Computed values

Calculations on Li2ZnSnTe4 in I-4 with r²SCAN+rVV10 yield a density of 4.75 g/cm³, an energy above competing phases of 2 meV/atom and a cohesive energy of 2.95 eV/atom.